Calculated properties

V2O3(SeO3)2 (P21/c), Nb on V's site, site 4e at 0.39 0.13 0.63, in the growth that favours it most by r2SCAN+rVV10 with HSE06 band edges → ΔHf (EF = E_VBM + Eg/2) 0.40 eV
strontium titanium nitride SrTiN2 (P4/nmm), substitutional europium on the strontium site (Eu_{Sr}), in the growth environment that most promotes this defect by r2SCAN with HSE06 band edges → ΔHf (EF = E_VBM + Eg/2) -0.10 eV
Ba4Sb6O19 (I23), La on Ba's site, in the growth that favours it most by r2SCAN with HSE06 band edges (remark: further charges may be stable) → ΔHf (EF = E_VBM + Eg/2) 0.03 eV
Nb9O21(PO4) (I-4), Ta on Nb's site, site 2a at 0 0 0, in the growth that favours it most by r2SCAN with HSE06 band edges (remark: By its imaginary polar vibration the perfect crystal would distort at 0 K, and these numbers are for the undistorted form) → ΔHf (EF = E_VBM + Eg/2) -0.10 eV
zinc oxide ZnO (P63mc), substitutional vanadium on the zinc site, Wyckoff 2b, x = 1/3, y = 2/3, z = 0.83, at the chemical potential limit most favourable to the defect by r2SCAN with HSE06 band edges (remark: further charges may be stable) → ΔHf (EF = E_VBM + Eg/2) -1.05 eV
barium oxide Ba4O3 (P-43m), oxygen vacancy (V_{O}), in the growth environment that most promotes this defect by r2SCAN+rVV10 with HSE06 band edges (remark: further charges may be stable) → ΔHf (EF = E_VBM + Eg/2) 0.07 eV
Ba2GaNbO6 (Fm-3m), W on Nb's site, in the growth that favours it most by r2SCAN with HSE06 band edges → ΔHf (EF = E_VBM + Eg/2) -0.64 eV
Hf2 N2 O1 (I4/mmm), nitrogen-on-oxygen antisite defect (N_{O}), in the growth environment that most promotes this defect by r2SCAN with HSE06 band edges → ΔHf (EF = E_VBM + Eg/2) 1.57 eV
hafnium zirconium oxide HfZr3O8 (I-42m), substitutional nitrogen on the oxygen site (N_{O}), Wyckoff position 8i (0.25, 0.25, 0.85), at the chemical potential limit that most favours the defect by r2SCAN with HSE06 band edges (remark: further charges may be stable) → ΔHf (EF = E_VBM + Eg/2) 1.36 eV
copper niobium oxide CuNbO3 (P21/c), native oxygen interstitial (O_{i}), in the growth environment that most promotes this defect by r2SCAN with HSE06 band edges (remark: further charges may be stable) → ΔHf (EF = E_VBM + Eg/2) 1.99 eV
calcium titanium oxide Ca2Ti3O8 (C2/m), substitutional niobium on the titanium site (Nb_{Ti}), Wyckoff site 4h, x = 0, y = 0.27, z = 0.5, growth conditions giving the lowest defect formation energy by r2SCAN with HSE06 band edges (remark: further charges may be stable) → ΔHf (EF = E_VBM + Eg/2) -1.29 eV
hafnium zirconium oxide Hf7ZrO16 (P-1), substitutional aluminum on the hafnium site (Al_{Hf}), Wyckoff position 2i (0.33, 0.09, 0.97), at the chemical potential limit that most favours the defect by r2SCAN with HSE06 band edges → ΔHf (EF = E_VBM + Eg/2) 0.95 eV
K2ZrSi3O9 (P63/m), Nb on Zr's site, in the growth that favours it most by r2SCAN with HSE06 band edges → ΔHf (EF = E_VBM + Eg/2) -1.00 eV
Cd1 O6 Rb2 Se2 (R-3m), native rubidium interstitial (Rb_{i}), in the growth environment that most promotes this defect by r2SCAN with HSE06 band edges (remark: further charges may be stable) → ΔHf (EF = E_VBM + Eg/2) 2.70 eV
Bi3ScO6 (R-3), Pb on Bi's site, in the growth that favours it most by r2SCAN with HSE06 band edges → ΔHf (EF = E_VBM + Eg/2) -0.06 eV
anorthite (CaAl2Si2O8) (P-1), silicon-on-aluminum antisite defect (Si_{Al}), Wyckoff position 2i (0.38, 0.43, 0.81), at the chemical potential limit that most favours the defect by r2SCAN with HSE06 band edges → ΔHf (EF = E_VBM + Eg/2) -0.84 eV
calcium bismuth oxide Ca4Bi2O (I4/mmm), native calcium interstitial (Ca_{i}), in the growth environment that most promotes this defect by r2SCAN+rVV10 with HSE06 band edges (remark: further charges may be stable) → ΔHf (EF = E_VBM + Eg/2) 1.32 eV
strontium gallium niobium oxide Sr2GaNbO6 (I4/m), substitutional tungsten on the niobium site (W_{Nb}), in the growth environment that most promotes this defect by r2SCAN with HSE06 band edges (remark: further charges may be stable) → ΔHf (EF = E_VBM + Eg/2) -0.88 eV
barium calcium oxide BaCaO2 (Pnma), native oxygen interstitial (O_{i}), in the growth environment that most promotes this defect by r2SCAN with HSE06 band edges (remark: further charges may be stable) → ΔHf (EF = E_VBM + Eg/2) 0.80 eV
Ba2 O8 Si3 (P21/c), substitutional chlorine on the oxygen site (Cl_{O}), at (0.23, 0.23, 0.48), Wyckoff 4e, for the growth condition that minimizes the defect's E_f by r2SCAN with HSE06 band edges → ΔHf (EF = E_VBM + Eg/2) 0.98 eV
barium strontium fluoride BaSr3F8 (Pm-3m), substitutional vanadium on the strontium site, in the growth environment that most promotes this defect by r2SCAN with HSE06 band edges → ΔHf (EF = E_VBM + Eg/2) 0.16 eV
BaMgO2 (P4/nmm), La on Ba's site, in the growth that favours it most by r2SCAN with HSE06 band edges (remark: further charges may be stable) → ΔHf (EF = E_VBM + Eg/2) -0.94 eV
B1 O9 Tb3 W1 (P63), tungsten vacancy (V_{W}), in the growth environment that most promotes this defect by r2SCAN with HSE06 band edges (remark: further charges may be stable) → ΔHf (EF = E_VBM + Eg/2) 6.47 eV
PbSb2O6-type CaSb2O6 (P-31m), Fe on Sb's site, in the growth that favours it most by r2SCAN with HSE06 band edges (remark: further charges may be stable) → ΔHf (EF = E_VBM + Eg/2) 1.53 eV